Computed values

K-Bi compound KBi2 (space group P4/nmm), (001)-oriented surface; r2SCAN+rVV10; vacuum work function: 1.94 eV
La-Ni compound La2Ni3 (space group Cmcm), (010)-oriented surface; DFT (r2SCAN); surface energy σ: 0.59 J m-2
tetragonal perovskite barium metatitanate; a search for surface states (r2SCAN); calculated extent of unoccupied surface states into the band gap: 0.00 eV; calculated in-gap extent of occupied surface states above the bulk VBM: 0.00 eV; calculated energy range of the band gap covered by surface states: 0.00 eV
CaMg3S4 (calcium magnesium sulfide) (space group Pmn21); hybrid DFT (HSE06); formation energy: -1.69 eV per atom
Lu4Zr2Nb4GeC8 (space group P2/m); DFT (r2SCAN); atomic volume: 14.5 Å³/atom
CaGa2As2 (space group R-3m); r2SCAN+rVV10; magnetic moment: 0.00 μB per atom
Na2BaCuAlSi3 (space group Pmn21); r2SCANh; formation energy: -0.19 eV per atom
Rh-Ga-Al compound RhGaAl2 (space group P63/mmc); DFT (r2SCAN); bulk modulus: 146 GPa
LTT La2NiO4 (001) surface; DFT (r2SCAN); surface energy σ: 1.14 J m-2
Pt-Fe-Ga compound Pt2FeGa (space group I4/mmm); DFT (r2SCAN); max. atomic moment: 3.23 μB; saturation magnetization: 0.71 T; absolute spin polarisation at the Fermi level: 35 %; lowest energy among non-FM spin configurations, referenced to FM: 33 meV per magnetic atom
Pd3TeO6 (space group Ia-3); DFT (r2SCAN); shear modulus μ: 48 GPa; elastic modulus (E): 132 GPa
InGa2Te3 (space group C2/m); r2SCAN+rVV10; shear modulus μ: 13 GPa; elastic modulus (E): 33 GPa